Computed values

Formula & Symmetry & System & Theory & Remark & Result \\
\hline
SnGe$_9$Si$_6$ & R3m & neutral point defect V$_{Ge}$ (site 7 of 9), 48-atom cell, from the pure elements & DFT-r2SCAN & doubtful & formation energy 2.83 eV \\
La$_5$NS$_4$ & R-3m & (11-20) surface, 6.0 Å film & r²SCAN+SOC & - & calculated band gap 0.00 eV \\
Pd$_2$Nb & Immm & point defect In$_{Nb}$, 1 in 9 & DFT-HSE06 & doubtful: the cell isn't fully relaxed & density of states within about 0.4 eV of the Fermi level 0.505 states/eV per atom \\
AuGaSe2 & Pna21 & - & DFT-r2SCAN & - & volume 25.2 Å³/atom \\